{"compound": "short-circuited metal-insulator-metal stack (metal: Cr(111), insulator: wurtzite AlN(0001))", "system": "8 cation planes thick, bcc Cr strained to fit the film, abrupt single-domain model, at the interface that the polarization points away from", "method": "r2SCAN+rVV10", "remark": "not checked against measurements; an electrode reconstructed", "area-normalised count of contacts from film nitrogen to electrode chromium [per nm²]": 17.2, "shortest distance from a film nitrogen atom to an electrode chromium atom [Å]": 1.81, "interatomic distance averaged over N(film)···Cr(electrode) contacts [Å]": 2.13, "area-normalised count of contacts from film aluminum to electrode chromium [per nm²]": 25.7, "shortest distance from a film aluminum atom to an electrode chromium atom [Å]": 2.56, "interatomic distance averaged over Al(film)···Cr(electrode) contacts [Å]": 2.90}